DFT results

At the PBEsol ΔSCF on r²SCAN+rVV10 geometries level, a surface Pd atom (bonded to 9 Pd, and to Mo of the adsorbate; 0.1 Å below the adsorbate-free surface's top heavy atom; one of 2 alike) beside the adsorbed product of the step MoCl5 → MoCl4* + Cl* on pristine Pd(111) (coverage = 0.95/nm2) (remark: its lab check passed, but had no case like this; may be in another magnetic state; the product may have lower forms) shows an E_B(Pd 3d5/2) (E_F = 0, calibrated to one experimental line) of 335.67 eV and a Pd 3d5/2 binding energy shift relative to the substrate peak of 0.58 eV.